Computed values

AlCl3 adsorbed on α-quartz SiO2(0001) with 9.7 geminal silanols per nm², coverage 0.70 per nm², intact by ωB97M-V//r2SCAN+rVV10 (remark: the same calculation in r2SCAN+rVV10 missed its lab check; counts from the monomer, though the vapour can be largely dimers) -> adsorption energy (negative if bound) -1.64 eV